compound, space group, case, theory, result
Si3GeSn2, #119, (001) in-plane biaxial strain of +1%, r2SCAN, calculated minimum vertical band gap 0.388 eV
Cu2HgSnSe2STe, #8, -, r2SCAN, cell volume per atom 25 Å^3/atom
CoSn2, #225, (001) in-plane biaxial strain of +1%, HSE06, mean density of states in a window of roughly ±0.2 eV centred on EF 0.420 states/eV per atom; mean Fermi speed 7.808 10⁵ m/s; strain-induced change in total energy 2.244 meV/atom; average in-plane stress (tensile positive) 1.903 GPa
La2CoNiO6, #148, shear strain of +3.6% between the [11-20] and [1-100] directions, r2SCAN, mean NN distance 2.011 angstrom; shortest Co nearest-neighbour distance 1.881 angstrom; first-shell Co bond distance (max.) 1.904 angstrom